DFT results

InBAs2 (space group R3m) by PBEsol => density of states within about 0.2 eV of the Fermi level 0.137 states/eV per atom
ordered CoNiSi$_{0.5}$Ge$_{1.5}$ (space group Pm, no. 6), in the unit cell of Pd$_{2}$Ni$_{2}$SiGe$_{3}$ by PBEsol => density of states within about 0.2 eV of the Fermi level 0.519 states/eV per atom
TiTaO$_{4}$ (space group Cmmm, no. 65) by WC => density of states within about 0.2 eV of the Fermi level 0.510 states/eV per atom, spin polarisation near the Fermi level 48.07 %, largest spin moment on one atom 0.461 μB
rock-salt HfN (space group Fm-3m), -0.8% biaxial strain in the (001) plane by revPBE => density of states within about 0.2 eV of the Fermi level 0.313 states/eV per atom, mean Fermi velocity 10.59 10⁵ m/s, energy relative to the unstrained cell 2.914 meV/atom, mean in-plane stress, positive in tension -5.072 GPa